{"formula": "La2Pt3AgSn4", "sg": "P-4m2, No. 115", "case": "Ge incorporated on the Sn sublattice (GeSn) (site 2 of 3), 1 out of 16", "xc": "r²SCAN", "lattice constant a [Å]": 4.614, "lattice constant c [Å]": 10.74, "mean distance from the doped site to its 4 nearest neighbours [Å]": 2.551, "change in volume per atom [%]": -0.835}
{"formula": "CsNa2P", "sg": "Pmmn", "xc": "HSE06", "calculated widest gap near the Fermi level [eV]": 0.927, "calculated gap between filled and empty levels [eV]": 0.927}
{"formula": "AgCu2(0001) surface", "sg": "P3_112, No. 151", "case": "13.0 Å thick film", "xc": "HSEsol", "remark": "doubtful", "work function [eV]": 4.63}
{"formula": "MnCr2TaO8", "sg": "Cmmm", "case": "(100) surface, 9.5 Å film", "xc": "r²SCAN", "remark": "not the ground state", "work function [eV]": 5.89}
{"formula": "LaRhSi", "sg": "P213", "case": "(001) surface, 9.5 Å film", "xc": "PBEsol", "work function [eV]": 3.30}
{"formula": "Au3Ag5(100) surface", "sg": "I-4m2, No. 119", "case": "6.1 Å thick film", "xc": "PBEsol", "surface energy [J/m2]": 1.19}
{"formula": "LiNbTe2", "sg": "P6_3/mmc, No. 194", "case": "Ti incorporated on the Nb sublattice (TiNb), 1 out of 8", "xc": "r2SCAN+D3(BJ)-ATM", "remark": "doubtful", "net spin moment of the cell [μB]": 0.218, "largest spin moment on one atom [μB]": 0.118}
{"formula": "HfTe5", "case": "two-dimensional crystal", "xc": "PBEsol", "electron affinity [eV]": 4.41}
{"formula": "Ti2Fe", "sg": "I4/mmm", "case": "(110) surface, 10.4 Å film", "xc": "PBEsol", "surface energy [J/m2]": 2.12}
{"formula": "Ti3MoC3(001) surface", "sg": "Cmcm, No. 63", "case": "10.7 Å thick film", "xc": "HSE12s", "density of states within about 0.2 eV of the Fermi level [states/eV per atom]": 0.244}
{"formula": "AuInTe2", "sg": "I-42m", "xc": "MACE-MPA-0+D3(BJ) (machine-learned potential)", "elastic constant C44 [GPa]": 7.70, "Poisson's ratio (Hill average)": 0.333}
{"formula": "Hf6Sb2As", "case": "(10-10) slab, with a thickness of about 13 Å, orientation given in the ordered crystal's own axes", "xc": "MGGAC", "work function [eV]": 4.16}